First-principles data

Task: estimate the HSE result for Na2CaCrRe2B9P15 (Cm).
Answer: calculated band gap 0.9 eV

Task: estimate the r²SCAN result for Sc3SiN2 (P6_3/mmc).
Answer: net magnetization 0.0 μB per atom

Q: What does HSEsol give for LiBiS2 (Fd-3m)?
A: The ε(0) is 119.

Task: estimate the r²SCAN result for AlGe2Si2As (Imm2).
Answer: net magnetization 0.0 μB per atom

Q: What does r²SCAN give for Ag3Au3In (R3)?
A: The volumetric mass density is 13.58 g/cm³, the signed distance to the hull of all other phases (positive above) is 19 meV/atom and the DOS(EF) is 0.29 per eV per atom.

Task: estimate the r²SCAN result for CoV2Se4 (C2/m) (remark: the magnetic order is undecided).
Answer: maximum on-site magnetic moment 2.27 μB, saturation magnetisation μ_0M_s 0.00 T and magnetic energy difference ΔE = E_other − EFM (lowest-energy other order) -11 meV per magnetic atom

Q: What does HSE06+D3 give for SiAsTe (Pnna)?
A: The V/N is 26 A^3/atom.

Q: What does GGA-PBEsol give for Hf2Ru4CdTe (I4_1/amd)?
A: The V/N is 16 A^3/atom.

Task: estimate the r2SCAN's bands fitted to HSE06's (with spin-orbit coupling) result for KNa3InGa3BiSb15 (Pm) (temperature: 600, bands: hse06, carriers: electrons, doping: 19).
Answer: band-gap energy of the bands employed, from HSE06 with spin-orbit coupling (SOC) 0.59 eV

Q: What does G0W0 from r2SCAN (with r2SCAN's spin-orbit coupling added) give for KInP2 (P21)?
A: The smallest direct bandgap in single-shot GW (G₀W₀) with spin–orbit effects is 2.60 eV and the calculated offset of the smallest direct gap above the band gap in G0W0 with SOC is 0.58 eV.

Task: estimate the GGA-PBEsol result for SrLa3Te4 (Pm-3m).
Answer: volumetric mass density 6.36 g/cm³, signed distance to the hull of all other phases (positive above) 20 meV/atom and DOS(EF) 0.54 per eV per atom

Task: estimate the GGA-PBEsol result for Ag3TeSe2 (Imm2).
Answer: V/N 24 A^3/atom

Task: estimate the r²SCAN result for KPrCdS3 (R3m) (remark: 4f moments left out).
Answer: net magnetization 0.0 μB per atom

Q: What does r²SCAN give for SrNi9 (P-3)?
A: The V/N is 15 A^3/atom.

Q: What does Boltzmann equation in r2SCAN+rVV10 give for Ga4SnSb2Se (I-42m)?
A: The wave-like tunneling fraction of the lattice thermal conductivity at room temperature from the Boltzmann transport equation with r2SCAN is 0.88 %, the ratio of κL in the most conductive direction to that in the least conductive at room temperature (Boltzmann transport, r²SCAN) is 1.21, the minimum over directions of the lattice thermal conductivity κl at room temperature from r2SCAN Boltzmann transport is 9.62 W m⁻¹ K⁻¹, the average phonon linewidth-to-frequency ratio at room temperature from the Boltzmann transport equation with r2SCAN is 0.77 % and the isotropic average of the lattice thermal conductivity tensor at room temperature (Boltzmann transport, r2SCAN meta-GGA) is 10.98 W m⁻¹ K⁻¹.

Q: What does r²SCAN give for the (321) surface of Cu6Sn4Si6P12S (I-43m) (remark: may be polar)?
A: The surface energy γ is 0.9 J/m^2.